At the HSE level, the (110) surface of CsPSSe2 (space group Immm) (22.7 Å film) shows a mean distance to the nearest neighbour of 2.464 Å, a distance between the film's outermost nuclei of 20.63 Å and a shortest distance between two atoms of 2.125 Å.
At the optB86b-vdW level, the Ge_C defect (next to 6 V) in NbVC (space group P3m1) (substituted fraction x = 1/12) (remark: doubtful: it includes the strain energy of another functional's geometry) shows a substitution energy of 3.53 eV.
At the r²SCAN level, the (010) surface of Be2CdSe3 (space group Fdd2) (11.6 Å film) shows a theoretical smallest direct gap of 2.867 eV.
At the GGA-PBEsol level, LaNiCu2 (space group P-1) shows an elastic Debye temperature of 250.2 K.
At the r²SCAN level, Fe4CoSi (110) (space group P4/mmm) (slab thickness = 7.9 Å) shows a magnetic moment of 2.02 μB/atom.
At the r2SCAN+rVV10 level, CoNiAs (110) (space group F-43m) (slab thickness = 5.7 Å) shows a density of states within about 0.2 eV of the Fermi level of 0.644 states/eV per atom.
According to r²SCAN, the He_i (q = 0) defect in NaAuSe2 (space group P21/c) (32 atoms/cell) has a largest shift of a host atom of 0.305 Å.
According to TPSS, the B_i (q = 0) defect in Sc2HfIr2 (space group P-3m1) (45-atom supercell, elemental reference states) (remark: doubtful: it includes the strain energy of another functional's geometry) has a formation energy of 0.88 eV.
At the HSE level, SnSTe (110) (space group Imma) (slab thickness = 5.5 Å) shows an ionization potential of 4.99 eV.
At the r²SCAN level, Sc3SnN2 (space group P63/mmc) shows a density of states within about 0.4 eV of the Fermi level of 0.246 states/eV per atom.
At the GGA-PBEsol level, MnSi2 (space group I4/mmm) shows a bulk modulus of 203 GPa.
According to GGA-PBEsol, Zr2PdAl (space group P4/mmm) has a density of states within about 0.2 eV of the Fermi level of 0.674 states/eV per atom, a shear modulus (Hill average) of 56.45 GPa, a Young's modulus (Hill average) of 147.4 GPa, an elastic constant C11 of 174.2 GPa, an elastic constant C12 of 85.51 GPa and an elastic constant C13 of 106.9 GPa.
At the GGA-PBEsol level, the V_Ge (q = 0) defect in alpha-cristobalite GeO2 (space group P41212) (24 atoms/cell) (remark: doubtful) shows a theoretical widest gap near the Fermi level of 1.453 eV. Experimentally, undoped GeO2 (amorphous) has an optical gap of 5.63 eV.
According to vdW-DF-cx, the (11-20) surface of CrWN2 (space group R3m) (8.5 Å film) (remark: not the ground state) has a magnetic moment of 0.74 μB/atom.
At the HSE level, the V_S (q = 0) defect in CdHgSSe (space group Pmn21) (32 atoms/cell) shows a theoretical widest gap near the Fermi level of 1.557 eV and a theoretical gap between filled and empty levels of 1.557 eV.
According to PET-MAD-S 1.6 (machine-learned potential), the (010) surface of SrZnSn2 (space group P21/m) (6.8 Å film) has a surface energy of 0.65 J/m2.
At the r²SCAN level, Ti4C2O (space group C2/m) shows a formation energy of -1.44 eV/atom.
At the HSE level, V9W (010) (space group P21/m) (slab thickness = 8.4 Å) (remark: doubtful: it includes the strain energy of another functional's geometry) shows a surface energy of 2.71 J/m2.
At the r²SCAN level, As substituting for Ge (site 12 of 13) in SnGe13 (space group P1) (1 in 26) shows a lattice constant a of 4.087 Å, a lattice constant b of 9.103 Å, a lattice constant c of 9.962 Å, a mean distance from the doped site to its 4 nearest neighbours of 2.525 Å and a change in volume per atom of 1.109 %.
At the r2SCAN+SOC level, P substituting for Ge (next to 2 Ge and 2 Si) in Sn3Ge4Si5 (space group Pm) (1 in 8) shows a density of states within about 0.4 eV of the Fermi level of 0.128 states/eV per atom.
At the PBEsol+DMFT level, B2 MnPd shows a largest lasting moment of a d shell in the paramagnet of 3.972 μB and a largest instantaneous moment of a d shell of 4.049 μB.
At the PBEsol+DMFT level, Ti2AlN (space group P63/mmc) shows a largest lasting moment of a d shell in the paramagnet of 0.084 μB and a largest instantaneous moment of a d shell of 1.553 μB.
According to rVV10, HfZrPtSe6 (space group P3m1) has a density of states within about 0.4 eV of the Fermi level of 0.166 states/eV per atom.
At the HSE level, the Al_Ru (q = 0) defect (next to 4 Al, 9 Cu and 1 Ru) in Ru2Cu7Al3 (space group P3m1) (36-atom supercell, elemental reference states) (remark: doubtful: it includes the strain energy of another functional's geometry) shows a formation energy of -1.30 eV.